Calculated properties

an added Au atom in a-Al$_2$O$_3$ (total cell charge +2, mean over cells of the lowest-energy site) was studied in DFT-r2SCAN (remark: this method missed its lab check; a learned potential made the glass), where its distance from Au to its nearest atom equals 2.07 Å.